When Li$_{4}$CoCr$_{3}$O$_{8}$ in P2/m, no. 10 is calculated with r2SCAN+U, the hole mass (at 2° from a) is 4.2 m_e, the hole mass (along b) is 13 m_e and the hole mass (at 2° from the normal to the ab plane) is 19 m_e.
We ran DFT-r2SCAN on Y$_{5}$BiP$_{4}$ in R$\bar{3}$m, no. 166 and found that its bulk modulus is 83 GPa.
We ran r2SCAN+SOC on Cs$_{3}$NaAu$_{2}$P$_{2}$ in Pm, no. 6 and found that its valence spin splitting is 40 meV, its conduction spin splitting is 13 meV and its conduction spin splitting coefficient α is 0.32 eV Å.
We ran r2SCAN+rVV10 on TiI3Br in P21/m, monoclinic and found that its nearest neighbours (Ti–Br) is 2.33 Å and its nearest neighbours (Ti–I) is 2.54 Å.
We ran DFT-r2SCAN on Zr$_{2}$GaAl$_{3}$ in R$\bar{3}$m, no. 166 and found that its quadrupole coupling size (Ga) is 6.71 MHz, its highest NQR line (Ga) is 3.36 MHz, its field gradient Vzz (Al) is 1.19 ×10²¹ V/m², its field gradient's asymmetry (Al) is 0.38, its quadrupole coupling size (Al) is 4.20 MHz and its highest NQR line (Al) is 1.23 MHz.
We ran DFT-r2SCAN on Sc$_{2}$ZrAgO in P4/mmm, no. 123 and found that its plasma frequency is 3.17 eV, its rms Fermi velocity is 4.01 ×10⁵ m/s, its resistivity times mean free path is 20.2 ×10⁻¹⁶ Ω m², its lowest plasma frequency is 2.55 eV, its highest plasma frequency is 4.15 eV and its resistivity times mean free path along best axis is 12.5 ×10⁻¹⁶ Ω m².
When BeMnPaO5 in C2/c is calculated with r2SCAN+U, the quadrupole coupling size (Mn) is 65.8 MHz and the highest NQR line (Mn) is 19.6 MHz.
We ran DFT-r2SCAN on Cu5In in P4/mmm and found that its interband ε2 (3 eV) is 9.4 and its interband ε2 (5 eV) is 7.3.